Simulation summary

Within r2SCAN + spin-orbit coupling, NaTl2PaSe4 (P2/m) is found to have a r2SCAN band gap with spin-orbit coupling of 0.59 eV.

Within r2SCAN meta-GGA, IrLa4Pd (C2/c) is found to have a heat of formation of -0.58 eV per atom.

NbRuPd2 (Pmma) was studied in r2SCAN meta-GGA, where its volume equals 15.1 Å^3/atom.

Within r2SCAN meta-GGA, GaIrNi (C2/m) is found to have an electric field gradient V_zz at Ga of -2.96 ×10²¹ V/m², an EFG asymmetry (Ga) of 0.08, a Ga quadrupolar coupling constant C_Q (absolute value) of 12.2 MHz and a frequency of the uppermost Ga NQR line of 6.13 MHz.